Computed values

Calculations on monoclinic CdGeNa₂S₂Se₂ in C2, monoclinic with LDA yield a directional harmonic mean hole mass ⟨1/mh*⟩⁻¹ of 0.783 m_e.

With r2SCAN, we obtain for Al3PAs2 in I-4m2 (+2% biaxial strain in the (001) plane) a calculated direct gap Eg,dir of 2.102 eV.